With HSE06 on r2SCAN geometries, we obtain for Ge_As substitutional defect in the As core of a pure-edge Lomer dislocation in GaAs (gallium(III) arsenide) (F-43m) (Burgers vector 1/2⟨110⟩, line along ⟨110⟩, glide plane (001), core structure: 5/7 ring, one defect per 16.0 Å of line) (remark: the same calculation in r2SCAN missed its lab check in Si; includes the potential of a charged line, which depends on the cell; the crystal between the cell's cores is strongly sheared) a dislocation binding energy of the defect with charge -1, positive if attractive of 0.78 eV.
Calculations on an O atom (bonded to 1 In and 2 Ga at 1.83 to 2.12 Å) in a-In-Ga-O (cation ratio In:Ga = 2:1) (defect-free, melt-quenched sample 3) with r2SCAN with semicore states (remark: such values missed their lab check; a learned potential made the glass) yield a ¹⁷O NMR quadrupolar coupling parameter C_Q of 4.77 MHz.
With HSE06 on r2SCAN+rVV10 geometries, we obtain for monolayer boron phosphide on a polar monolayer of α-In2Se3-type Ga2S3 (2×2 on √3×√3 cells, rotated by 30°, the polar layer strained to fit, the polar layer's dipole towards boron phosphide, which lies on its fourfold side) (remark: not checked against measurements) a valence band offset (boron phosphide's edge minus the polar layer's) of 0.596 eV, a valence band edge of boron phosphide relative to the vacuum below the polar layer of -7.060 eV, a conduction band offset (boron phosphide's edge minus the polar layer's) of -0.544 eV and a conduction band edge of boron phosphide relative to the vacuum below the polar layer of -5.727 eV.
Calculations on the (001) surface of FePt (P4/mmm) (L10 structure, 18.6 Å slab, relaxed in the 1×1 cell, cut between atomic planes 1.86 Å apart, with Fe outermost on one side and Pt on the other, on the side cut with Pt outermost, for the outermost Pt atom) with DFT (PBEsol) yield a vertical shift from the bulk lattice site (positive towards the vacuum) of -0.10 angstrom, a displacement parallel to the surface from the ideal bulk site of 0.00 angstrom, a q_Bader of -0.39 e, a shortest platinum-iron distance of 2.584 angstrom and a magnetic moment on the atom of 0.34 μ_B.
With rev-vdW-DF2//r2SCAN+rVV10, we obtain for the reaction SiH4(g) → SiH3* + H* (dissociative adsorption; SiH3 goes to the Ga atom and H to the Sb atom) at two bonded surface atoms (bare Ga and bare Sb) on clean (110) surface of GaSb (1.58 nm² simulation cell) (remark: not checked against measurements) an adsorption energy prior to reaction, negative for binding of -0.27 eV, an energy of reaction, from isolated reactants to product of 0.27 eV and a reaction energy at the most stable site found, from separated reactants to product of -0.32 eV.
Calculations on antipolar o-HfO2 (Pbca) with 6.25% Sc cation substitution compensated by 1.56% vacancies on the O sublattice (epitaxial constraint: polar phase (001), biaxial strain -2%, orientation of lowest energy for this phase, 1 SQS, Hf30Sc2O63) with DFT (PBEsol) (remark: not checked against measurements) yield a ΔE relative to the polar Pca2_1 film of -43.9 meV per formula unit.
With r2SCAN meta-GGA, we obtain for transgranular (lattice) diffusion of F in fcc Ir (remark: this method missed its lab check) an E_a (diffusion, incl. any defect formation) of 2.94 eV.
With r2SCAN on HSE06 geometries, we obtain for La on Hf's site next to Zr on Hf's site in monoclinic HfO2 (P21/c) (charge +2, spin 3/2, about C1 symmetry, nucleus: O with 1 O at 2.10 Å and 4 Hf at 2.20 to 2.45 Å, 8.04 Å from the atom with the most spin) a ¹⁷O quadrupole coupling constant of -6.48 MHz and an atomic spin population (Voronoi partitioning) of 0.420 electrons.
With optB88-vdW on rev-vdW-DF2 geometries, we obtain for an ordered monolayer of the alcohol C12H26O (R-OH → RO* + H*, R = dodecyl, H* on a surface anion) on bare RuO2(110) (3.4 molecules per nm², 2 per cell) (remark: not checked against measurements; r2SCAN+rVV10's magnetism here may be an artefact; without spin, though the layer may be magnetic) a per-molecule reaction energy ΔE_r (from the uncoated surface and gaseous reactant, ΔE_r < 0 favorable) of -3.05 eV.
With rev-vdW-DF2, we obtain for HfS2 (hafnium disulphide) (P-3m1) (1T, uniaxial stress, tensile along [2-1-10], other stress components fully relaxed) (remark: past the first instability in r2SCAN+rVV10) a true stress σ at a tensile strain of 25% of 17.3 GPa.
Calculations on an O atom (bonded to 2 In and 1 Ga; 3.02 Å from the defect) at an O vacancy holding one H (charge -1; as H on metal; the missing O was bonded to 3 In; nearest metals In at 1.7 Å, In at 1.8 Å, In at 2.2 Å, Zn at 3.1 Å and In at 3.2 Å) in am-InGaZnO4 with r2SCAN meta-GGA (remark: such values missed their lab check; a learned potential made the glass; it may ionize in a larger cell; metals trap two of the electrons, and in HSE06 such forms are almost never as stable as charge +1) yield a ¹⁷O NMR quadrupolar coupling parameter C_Q of 4.63 MHz and an asymmetry parameter η of the electric field gradient tensor of 0.29.
With LAK on r2SCAN geometries, we obtain for an In atom (bonded to 5 O; 2.70 Å from the defect) at an O vacancy with one H 2.3 Å away (charge -1; as H on metal; the missing O was bonded to 1 In and 2 Zn; the metals nearest to the vacant site are Zn at 1.5 Å, Zn at 1.6 Å, In at 1.8 Å, In at 3.0 Å and In at 3.7 Å) in a-In-Zn-O (cation ratio In:Zn = 5:1) (remark: such values missed their lab check, which had only other elements; a learned potential made the glass; it may ionize in a larger cell; metals trap two of the electrons, and in HSE06 such forms are almost never as stable as charge +1) a QCC C_Q for In-115 of 223 MHz.